DFT results

Calculations on the (100) surface of TlEuMo2O8 (P4/nnc) (ending in 2 O over 2 O and TlEuMo2) with DFT (r2SCAN) yield a moment within spheres of topmost atoms (Eu) of 6.00 μB.

Calculations on a (20-1)-oriented surface of VY2O5 (C2/c, no. 15) (terminated by O over O) with r²SCAN+U yield a moment within spheres of topmost atoms (V) of 0.69 μB.

With r²SCAN+U, we obtain for a (010)-oriented surface of WAlO4 (Cmmm, no. 65) (terminated by O over AlWO2) a moment within spheres of topmost atoms (W) of 0.39 μB.

With DFT (r2SCAN), we obtain for a (20-1)-oriented surface of Cu4Gd4Rb2S9 (C2/m, no. 12) (terminated by S over S and Cu) a moment within spheres of topmost atoms (Gd) of 6.94 μB.

Calculations on the (001) surface of InWO4 (P21/c) (ending in O over O and InW) with r²SCAN+U yield a moment within spheres of topmost atoms (W) of 0.34 μB.

Calculations on a (111)-oriented surface of CoFeB (Fmmm, no. 69) (terminated by Fe over B) with DFT (r2SCAN) yield a moment within spheres of topmost atoms (Fe) of 2.87 μB and a moment within spheres of topmost atoms (Co) of 1.66 μB.

Calculations on a (100)-oriented surface of chromium pentafluoride (Pbcm, no. 57) (terminated by F over 2 F) with r²SCAN+U+rVV10 yield a moment within spheres of topmost atoms (Cr) of 0.83 μB.

With DFT (r2SCAN), we obtain for the (100) surface of Sc3CoIn2 (P4/mmm) (ending in half a plane of Sc over CoIn2) a moment within spheres of topmost atoms (Co) of 0.93 μB.

With r²SCAN+U, we obtain for a (0001)-oriented surface of Fe4SrBaO8 (P-31m, no. 162) (terminated by a half-occupied layer of Sr over 3 O) a moment within spheres of topmost atoms (Fe) of 3.62 μB.

With r²SCAN+rVV10, we obtain for a (1-10)-oriented surface of C20H28N4NiO14 (P-1, no. 2) (terminated by H over H2N (out of CH4ON), 2 C (out of C4H), C2H (out of C4H), CH2O (out of CH4ON), HO and N) a moment within spheres of topmost atoms (Ni) of 1.67 μB.

With DFT (r2SCAN), we obtain for a (100)-oriented surface of Ru2ScSr6O12 (C2/m, no. 12) (terminated by a half-occupied layer of O over O) a moment within spheres of topmost atoms (Ru) of 1.31 μB.

Calculations on a (001)-oriented surface of Bi2GdO4Cl (P4/mmm, no. 123) (terminated by a half-occupied layer of Cl over Bi) with DFT (r2SCAN) yield a moment within spheres of topmost atoms (Gd) of 6.89 μB.

With r²SCAN+U, we obtain for the (010) surface of AlVO3 (P-1) (ending in O over Al) a moment within spheres of topmost atoms (V) of 1.36 μB.

Calculations on a (101)-oriented surface of Pt3Co2 (I4/mmm, no. 139) (terminated by Co over Pt) with DFT (r2SCAN) yield a moment within spheres of topmost atoms (Co) of 2.24 μB and a moment within spheres of topmost atoms (Pt) of 0.35 μB.

With DFT (r2SCAN), we obtain for a (110)-oriented surface of RuSnFeO6 (P42nm, no. 102) (terminated by 3 O over Fe2Sn2Ru2O6) a moment within spheres of topmost atoms (Ru) of 1.17 μB.

With r²SCAN+rVV10, we obtain for a (111)-oriented surface of C16H20CoN14S2 (P-1, no. 2) (terminated by S (out of HNS) over CH, HN (out of HNS) and CH2) a moment within spheres of topmost atoms (Co) of 2.54 μB.

Calculations on a (103)-oriented surface of Pd2UGe2 (I4/mmm, no. 139) (terminated by Pd over Ge) with DFT (r2SCAN) yield a moment within spheres of topmost atoms (U) of 2.52 μB.

With r²SCAN+U, we obtain for a (01-12)-oriented surface of WCrF6 (R-3, no. 148) (terminated by F over 2 F) a moment within spheres of topmost atoms (Cr) of 3.05 μB and a moment within spheres of topmost atoms (W) of 0.83 μB.

With r²SCAN+rVV10, we obtain for a (101)-oriented surface of CeTeCl (Pnma, no. 62) (terminated by CeTe over Te) a moment within spheres of topmost atoms (Ce) of 1.01 μB.

Calculations on a (110)-oriented surface of monoclinic manganese metagermanate (terminated by O over Mn) with r²SCAN+U yield a moment within spheres of topmost atoms (Mn) of 3.99 μB.

Calculations on the (0001) surface of LaCrTeO6 (P-31c) (ending in half a plane of La over 3 O) with r²SCAN+U yield a moment within spheres of topmost atoms (Cr) of 2.38 μB.

Calculations on a (101)-oriented surface of TiHf3Sb2 (Immm, no. 71) (terminated by a half-occupied layer of Hf over Sb) with DFT (r2SCAN) yield a moment within spheres of topmost atoms (Ti) of 1.01 μB.

With DFT (r2SCAN), we obtain for a (101)-oriented surface of Al3Zr5 (I4/mcm, no. 140) (terminated by Zr over Al) a moment within spheres of topmost atoms (Zr) of 0.47 μB.

Calculations on a (100)-oriented surface of RuGaSbO6 (P42nm, no. 102) (terminated by O (out of 3 O) over 2 O (out of 3 O) and GaRuSb) with DFT (r2SCAN) yield a moment within spheres of topmost atoms (Ru) of 0.00 μB.

With DFT (r2SCAN), we obtain for a (110)-oriented surface of Ga5Mn2 (P4/mbm, no. 127) (terminated by MnGa2 over 2 Ga) a moment within spheres of topmost atoms (Mn) of 3.74 μB.

Calculations on the (011) surface of CuZn2(AsO4)2 (P-1) (ending in Zn over O) with DFT (r2SCAN) yield a moment within spheres of topmost atoms (Cu) of 0.68 μB.

With r²SCAN+U+rVV10, we obtain for a (31-1)-oriented surface of vanadium tetrafluoride (P21/c, no. 14) (terminated by F (out of V2F2) over 2 F, F, V2F (out of V2F2) and F) a moment within spheres of topmost atoms (V) of 0.73 μB.

Calculations on a (010)-oriented surface of copper(II) selenite (P-1, no. 2) (terminated by O over O and Cu) with DFT (r2SCAN) yield a moment within spheres of topmost atoms (Cu) of 0.64 μB.

Calculations on a (011)-oriented surface of V3La5O7S6 (Pmmn, no. 59) (terminated by LaOS over O) with DFT (r2SCAN) yield a moment within spheres of topmost atoms (V) of 1.02 μB.

Calculations on a (0001)-oriented surface of CrYSeO6 (P-31c, no. 163) (terminated by a half-occupied layer of CrSe over 3 O) with r²SCAN+U yield a moment within spheres of topmost atoms (Cr) of 0.72 μB.

With r²SCAN+U, we obtain for a (103)-oriented surface of NiBa2F6 (I4/mmm, no. 139) (terminated by a half-occupied layer of F over F and F) a moment within spheres of topmost atoms (Ni) of 1.71 μB.

With DFT (r2SCAN), we obtain for the (001) surface of GdCoSi (P4/nmm) (ending in Gd over Si) a moment within spheres of topmost atoms (Gd) of 7.12 μB.